DFT results

Y5Ni2Se2 (Cmce)
functional: r2SCAN
density of states at the Fermi energy: 0.70 per eV per atom

Sr2ZnGa3Ge4 (P-4m2)
functional: r2SCAN
density of states at the Fermi energy: 0.21 per eV per atom

Mn$_{3}$Co$_{4}$Ge$_{6}$ (#35)
functional: r2SCAN
density of states at the Fermi energy: 0.28 per eV per atom

Zr$_{3}$In (#221)
functional: r2SCAN
density of states at the Fermi energy: 0.70 per eV per atom